Relaxed structures from a DFT study of the reaction Ti(CH3)2Cp2* → Ti(CH3)2(Cp)* + (Cp)* on Si-terminated C54-TiSi2(111) precovered with 7.7 CH3 per nm²

They can include metastable forms and reference structures, such as a clean host or a free molecule. Learned potentials proposed many of the starting structures, and made any amorphous part.

A slab (C14H42Si64Ti32), relaxed in rev-vdW-DF2 with the first 40 atoms held:
152
Lattice="13.9682 0 0 -5.9337 13.0041 0 0 0 27.5" pbc="T T F"
Si 10.981 0.555 6
Si 1.509 2.181 6
Si 6.006 3.806 6
Si 10.502 5.432 6
Si 1.03 7.057 6
Si 5.526 8.683 6
Si -3.946 10.308 6
Si 0.551 11.934 6
Si 8.08 1.548 6.934
Si -1.392 3.174 6.934
Si 3.104 4.799 6.934
Si 7.601 6.425 6.934
Si -1.871 8.05 6.934
Si 2.625 9.676 6.934
Si 7.122 11.301 6.934
Si -2.35 12.927 6.934
Ti 13.449 0.798 7.256
Ti 3.977 2.423 7.256
Ti 8.473 4.049 7.256
Ti -0.999 5.674 7.256
Ti 3.498 7.3 7.256
Ti 7.994 8.925 7.256
Ti -1.478 10.551 7.256
Ti 3.019 12.176 7.256
Ti 6.051 0.165 8.19
Ti 10.548 1.791 8.19
Ti 1.076 3.416 8.19
Ti 5.572 5.042 8.19
Ti 10.068 6.667 8.19
Ti 0.597 8.293 8.19
Ti 5.093 9.918 8.19
Ti -4.379 11.544 8.19
Si 1.948 1.04 8.512
Si 6.445 2.666 8.512
Si 10.941 4.291 8.512
Si 1.469 5.917 8.512
Si 5.965 7.542 8.512
Si -3.506 9.168 8.512
Si 0.99 10.793 8.512
Si 5.486 12.419 8.512
Si 8.496 0.457 9.448
Si 3.052 8.578 9.447
Si 12.982 2.09 9.473
Si 3.512 3.713 9.472
Si 8.038 5.336 9.456
Si -1.473 6.949 9.456
Si 7.545 10.207 9.473
Si -1.925 11.828 9.461
Si 4.336 1.283 9.692
Si 8.852 2.917 9.681
Si 8.352 7.789 9.735
Si -1.099 9.424 9.733
Si 3.371 11.036 9.727
Si 7.862 12.66 9.741
Si -0.626 4.522 9.766
Si 3.839 6.176 9.756
Si 1.435 2.241 10.457
Si 5.917 3.915 10.516
Si 5.479 8.773 10.506
Si -4.003 10.399 10.539
Si 10.919 0.661 10.555
Si 0.962 7.144 10.591
Si 10.455 5.531 10.66
Si 0.527 12.041 10.699
Ti 6.784 1.574 11.076
Ti 6.341 6.367 11.111
Ti -3.137 8.065 11.124
Ti 1.37 9.62 11.109
Ti -3.669 12.873 11.08
Ti 11.386 3.119 11.242
Ti 1.785 4.729 11.189
Ti 5.843 11.279 11.166
Ti 8.369 4.13 11.812
Ti 13.379 0.868 11.928
Ti 3.985 2.525 11.858
Ti -1.139 5.738 11.888
Ti 7.975 8.976 11.92
Ti 2.899 12.287 11.89
Si 4.706 0.148 12.015
Ti 3.347 7.36 11.952
Ti -1.458 10.612 11.991
Si 9.27 1.769 12.099
Si -0.575 8.199 12.205
Si 3.694 9.953 12.226
Si 4.243 5.022 12.431
Si 8.696 6.565 12.423
Si 8.251 11.507 12.45
Si 1.562 2.226 12.755
Si 5.583 8.692 12.833
Si -0.511 3.397 12.972
Si 6.163 3.525 13.024
Si -3.817 10.02 13.033
Si 11.035 0.373 13.066
Si 1.074 6.573 13.143
Si 10.419 4.658 13.356
Si 0.944 10.795 13.599
H 2.577 12.969 13.844
H -1.421 6.157 13.93
H -2.898 7.15 13.882
H -1.813 11.115 13.918
H 6.786 0.311 14.037
H 3.862 2.201 14.007
H 13.669 0.53 14.099
C -2.531 6.137 14.092
C 8.127 12.484 14.14
C 4.199 5.944 14.16
H 3.728 6.955 14.188
C 8.334 7.347 14.176
H 7.971 8.4 14.187
C 1.605 12.525 14.165
C 2.766 2.184 14.256
C -0.821 10.951 14.418
H 5.222 6.074 14.541
H 7.514 6.753 14.611
H -4.848 12.558 14.602
H 2.627 1.244 14.812
H 9.268 2.939 14.835
H 9.208 7.32 14.839
H 2.754 9.518 14.85
H 7.443 11.942 14.809
H 2.587 3.048 14.913
C -0.589 3.345 14.912
H 3.612 5.332 14.861
C 10.95 0.17 14.988
C 6.294 3.405 14.95
C 9.943 3.789 15.005
H 1.167 8.728 15.004
C 1.675 9.697 14.974
C -3.813 9.963 14.978
C 1.092 6.264 15.055
H -0.955 10.063 15.053
H -0.755 11.84 15.066
H 6.805 2.464 15.206
H 12.729 2.508 15.207
H 1.277 5.196 15.236
H -2.586 5.974 15.183
H 4.943 12.099 15.223
H 1.78 12.368 15.243
H -3.171 9.142 15.337
H 10.049 0.669 15.374
H 0.398 3.163 15.362
H 5.304 3.408 15.432
H 6.887 4.234 15.364
H -0.99 4.263 15.362
H 9.138 9.81 15.364
H -3.422 10.899 15.403
H 11.824 0.581 15.511
H 0.123 6.519 15.512
H 10.819 3.433 15.565
H 9.416 4.529 15.633
H 1.876 6.838 15.566
H 1.512 10.2 15.943
